formula & symmetry & case & theory & remark & result \\
\hline
VMn3Te8 & - & Cr substituting for Mn in a sheet, 1 in 9 & DFT-HSE06 & - & electronic density of states near the Fermi level (within about 0.4 eV) 0.231 states/eV per atom; DOS spin polarization near EF 37.77 %; largest on-site spin moment 3.935 μB \\
Ta2Si & I4/mcm & Pt substituting for Si, 1 in 8 & BLYP & - & electronic density of states near the Fermi level (within about 0.4 eV) 0.614 states/eV per atom \\
tetragonal HfIrRh₂ & P4/mmm, tetragonal & substitutional platinum on the rhodium site, substitution level 1/16 & DFT-r2SCAN & - & electronic density of states near the Fermi level (within about 0.4 eV) 0.758 states/eV per atom \\
trigonal In₅AlN₄P₂ & P3m1, trigonal & substitutional zinc on the indium site (site 5 of 5), 5% Zn-doped & DFT-r2SCAN & - & electronic density of states near the Fermi level (within about 0.4 eV) 0.087 states/eV per atom \\
trigonal TiCoGe & P31m, trigonal & substitutional ruthenium on the germanium site (next to 3 Co and 6 Ti), substitution level 1/9 & DFT-PBEsol & doubtful: it relaxed to a cell whose proportions differ from the given one's by over 8% & electronic density of states near the Fermi level (within about 0.4 eV) 0.874 states/eV per atom; total magnetic moment per cell 0.000 μB; largest on-site spin moment 0.000 μB \\
orthorhombic Hf₂TaMoNb₂ & Imma, orthorhombic & - & LAK & - & electronic density of states near the Fermi level (within about 0.4 eV) 1.182 states/eV per atom \\
hexagonal TiNbCN & P6̄m2, hexagonal & neutral missing nitrogen atom (next to 5 Ti), periodic cell with 36 atoms & DFT-r2SCAN & - & electronic density of states near the Fermi level (within about 0.4 eV) 0.454 states/eV per atom \\
TiCuAl2 & R-3m & Zn substituting for Cu (next to 6 Cu and 6 Ti), 1 in 8 & SG4 & doubtful: the average over energy may be far from the value at the Fermi level itself, and can even change the other way & electronic density of states near the Fermi level (within about 0.4 eV) 0.749 states/eV per atom \\
tetragonal ScCoBN & P4/nmm, tetragonal & substitutional bismuth on the scandium site, substitution level 1/8 & r2SCAN+SOC & - & electronic density of states near the Fermi level (within about 0.4 eV) 0.319 states/eV per atom \\
tetragonal MgSc₂RuC & P4/mmm, tetragonal & neutral missing magnesium atom, periodic cell with 30 atoms & DFT-HSE06 & - & electronic density of states near the Fermi level (within about 0.4 eV) 0.272 states/eV per atom \\
cubic PtSi₂ & Fm3̄m, cubic & substitutional aluminum on the platinum site, substitution level 1/16 & r2SCAN+SOC & - & electronic density of states near the Fermi level (within about 0.4 eV) 0.261 states/eV per atom \\
orthorhombic Ca₂MgCu₄Si₃ & C222, orthorhombic & substitutional yttrium on the calcium site, substitution level 1/6 & DFT (LDA) & - & electronic density of states near the Fermi level (within about 0.4 eV) 0.416 states/eV per atom \\
six-layer hexagonal BaRuO₃ & - & substitutional nitrogen on the oxygen site (site 1 of 2), substitution level 1/18 & r2SCAN+D3(BJ)-ATM & - & electronic density of states near the Fermi level (within about 0.4 eV) 0.605 states/eV per atom \\
monoclinic Sc₅NO₅ & C2/m, monoclinic & neutral missing oxygen atom (site 3 of 3), periodic cell with 33 atoms & vdW-DF & - & electronic density of states near the Fermi level (within about 0.4 eV) 0.273 states/eV per atom \\
bcc Ta & - & - & DFT-PBEsol & - & electronic density of states near the Fermi level (within about 0.4 eV) 1.275 states/eV per atom \\
Mn4OsSi & P2/m & - & DFT-r2SCAN & - & electronic density of states near the Fermi level (within about 0.4 eV) 0.730 states/eV per atom; DOS spin polarization near EF -2.61 %; largest on-site spin moment 3.316 μB \\